| Formula | Symmetry | System | Theory | Remark | Result | expt. |
|---|---|---|---|---|---|---|
| corundum-type In2O3 | R-3c | (0001) surface, 12.1 Å film | PBEsol | - | conduction band minimum below the vacuum level 5.09 eV | In2O3 (Ia-3): electron affinity 4.45 eV |
| TiBrCl (100) | P4/nmm, No. 129 | 9.2 Å film | PBE | doubtful: the cells may differ in a second way, such as a distortion that only some of them made, so their differences needn't come from the stated change | E$_{vac}$ − E$_{VBM}$ 3.63 eV | - |
| Co1 Ge2 Ru1 V2 | Pmn21, no. 31 | - | PBEsol | - | E$_f$ -0.28 eV per atom | - |
| WTaSeTe$_3$ | P3m1, No. 156 | - | LDA | doubtful | mean density of states in a window of roughly ±0.4 eV centred on E$_F$ 0.458 states/eV per atom | - |
| TaNbC | P3m1, No. 156 | - | rev-vdW-DF2 | doubtful | average Fermi velocity 3.355 10⁵ m/s | - |
| V$_2$NbTa$_2$C$_5$ (010) | Immm, No. 71 | 6.6 Å film | PBE | - | mean density of states in a window of roughly ±0.2 eV centred on E$_F$ 0.470 states/eV per atom | - |
| NbCrC (100) | P4/nmm, No. 129 | 7.7 Å film | r2SCAN | - | work function Φ 3.95 eV | - |
| Ruddlesden-Popper Ba2PbO4 | I4/mmm | - | PBE | - | unit-cell edge length a 4.392 Å; unit-cell edge length c 13.43 Å; volumetric mass density 7.001 g/cc; average distance from each atom to its closest neighbor 2.305 Å; shortest interatomic distance 2.186 Å | a = 4.305, c = 13.273 Å (K2MgF4 type), density 7.34 g/cm³ (tetragonal) |
| MoN | I4/mmm, No. 139 | - | PBEsol | - | mean density of states in a window of roughly ±0.2 eV centred on E$_F$ 0.498 states/eV per atom | - |
| CoFe (100) | C2/m, No. 12 | 4.2 Å film | PBE | - | net magnetization 2.34 μ_B/atom | - |
| S | P3$_1$21, No. 152 | point defect Sb$_{S}$, 1 in 27 | PBE | - | total spin magnetic moment of the cell 1 Bohr magnetons; largest atomic spin magnetic moment 0.310 Bohr magnetons | - |
| ordered In$_{0.5}$Al$_{0.5}$ScO$_3$ | R3, No. 146 | - | LDA | - | E$_f$ -3.23 eV per atom | - |